Computed values

| Crystal | System | Theory | Remark | s-orbital spin population in the atom's PAW sphere [electrons] | Spin-up minus spin-down p occupancy of the atom's PAW sphere [electrons] | d-orbital spin population in the atom's PAW sphere [electrons] |
|---|---|---|---|---|---|---|
| InGaZnO₄ in the amorphous state | In atom (neighbours O at 2.02, 2.07, 2.08 and 2.18 Å; nearest metal Ga at 2.98 Å; 1.85 Å from the defect) at an O vacancy holding one H (charge 0; as H on metal; the missing O was bonded to 2 In, 1 Ga and 1 Zn; nearest metals In at 1.9 Å, In at 2.1 Å, Zn at 2.2 Å, Ga at 3.3 Å and Ga at 3.4 Å) | HSE06 on r2SCAN geometries | a learned potential made the glass; it may ionize in a larger cell; this form is never the stable one in HSE06 | 0.015 | 0.018 | 0.012 |